formula, symmetry, case, functional, remark, mh* (harmonic average over directions) [m_e], E_strain [meV/atom], average in-plane stress (tensile positive) [GPa]
tetragonal GaPSe4, #82, "-3.6% (001) biaxial strain, out-of-plane dimension fixed", revPBE+D3(BJ), doubtful: it relaxed to a cell whose proportions differ from the given one's by over 8%, 0.344, 13.05, -2.691